Simulation summary

| Crystal | Symmetry | Case | Functional | Adsorption energy of whole H2 in RPBE [eV] |
|---|---|---|---|---|
| Ca2Pd5Au12 | R-3m | (10-11) surface | RPBE | -0.20 |